First-principles data

- Zr2Ni14Si3 (zirconium nickel silicide) (space group R-3m, no. 166): r2SCAN meta-GGA volume 11.7 Å³/atom
- AgAu6Zn3 intermetallic (space group P2_1/m, no. 11): r2SCAN meta-GGA volume 16.4 Å³/atom
- Rb2NiI5 (rubidium nickel iodide) (space group I4mm, no. 107): r²SCAN+U+rVV10 volume 41.2 Å³/atom
- Cu2GaAl intermetallic (space group Pmmn, no. 59): r2SCAN meta-GGA volume 13.1 Å³/atom
- Hf4CoAuP2 (space group Pm): r2SCAN meta-GGA volume 17.2 Å³/atom
- Ti2AlSb3 (titanium aluminum antimonide) (space group P-4m2, no. 115): r2SCAN meta-GGA volume 20.4 Å³/atom
- CsMg4P3 (cesium magnesium phosphide) (space group P4/mmm, no. 123): r²SCAN+rVV10 volume 24.8 Å³/atom
- ZrCrSi2 (zirconium chromium silicide) (space group Immm, no. 71): r2SCAN meta-GGA volume 15.0 Å³/atom
- PuRh2Au (space group P4/mmm): r2SCAN meta-GGA volume 17.3 Å³/atom
- CsK2CeBr8 (cesium potassium cerium bromide) (space group P2/m, no. 10): r²SCAN+rVV10 volume 34.1 Å³/atom
- Ag7PdF12 (silver palladium fluoride) (space group R-3, no. 148): r2SCAN meta-GGA volume 14.9 Å³/atom
- KCrAs2OSe6 (space group C2, no. 5): r²SCAN+rVV10 volume 26.6 Å³/atom